Computed values

[r2SCAN+rVV10] pristine AlN(10-10), surface N atom (bonded to Al, and to C of the adsorbate; 1.9 Å above the adsorbate-free surface's top heavy atom) beside reacted W(CO)6 (split into C6O5W (on Al and N) and O (on Al)), surface coverage 1.08 nm⁻² (remark: other products may be lower): d(N–Al) = 1.88 Å, surface–adsorbate N–C bond length = 1.18 Å
[RPBE at r2SCAN's lattice] rhombohedral LaAlO3 in R-3c, Hf on Al's site next to N on O's site, charge 0, C1 symmetry (remark: the structure changed as it relaxed): N-Al bond distance at the defect site = 1.861 Å